First-principles data

Crystal  System  Theory  Remark  Result
amorphous InGaZnO_x (In/Ga/Zn molar ratio 3/1/2)  O atom (bonded to 1 In, 1 Ga and 2 Zn; 2.61 Å from the defect) at interstitial H (charge -1; as H on metal; nearest metals In at 1.7 Å, Ga at 1.9 Å, Zn at 2.9 Å, Ga at 3.0 Å and Ga at 3.2 Å)  HSE06 on r²SCAN geometries  such values missed their lab check; a learned potential made the glass; usually not the lowest form at this charge  nuclear quadrupole coupling constant C_Q of ¹⁷O -3.01 MHz
4H-silicon carbide  cobalt interstitial, 4H polytype, charge 0, spin 1/2, about Cs symmetry, nucleus: C with 4 Si at 1.82 to 1.99 Å and 1 Co at 1.98 Å, 1.98 Å from the atom with the most spin, mean of 2 alike  DD-PBE0 on HSE06 geometries  this charge is never the stable one  isotropic HFCC for ¹³C 2.47 MHz; axial component b of the carbon-13 hyperfine tensor (A∥ = a + 2b) 6.32 MHz; Voronoi spin population of the atom 0.066 electrons